Simulation summary

Task: estimate the r²SCAN result for NiVAs2 (space group Pnma).
Answer: Bader volume averaged over V sites 10.0 Å^3, Bader volume averaged over Ni sites 11.4 Å^3 and Bader volume averaged over As sites 17.5 Å^3

Q: What does r²SCAN give for Al2RhFe (space group P4/mmm)?
A: The C_abs/V of a small sphere in water (400–700 nm) is 22 μm²/μm³ and the C_abs/V of a small sphere in water (700–1350 nm) is 4.3 μm²/μm³.

Task: estimate the r²SCAN result for PdMnSc2C (space group P4/mmm).
Answer: mean Mn spin magnetic moment including the spin polarization it induces 2.83 μ_B

Q: What does r²SCAN give for RhKP4O12 (space group C2/m)?
A: The formation enthalpy is -2.1 eV per atom.